Simulation summary

Formula & Space group & Theory & Calculated energy band gap [eV] \\
\hline
hexagonal Y$_{2}$Mo$_{3}$N$_{6}$ & P6$_{3}$/mcm & DFT (r2SCAN) & 0.25 \\
monoclinic Li$_{2}$V$_{4}$O$_{11}$ & C2/m & r²SCAN+U+rVV10 & 2.65 \\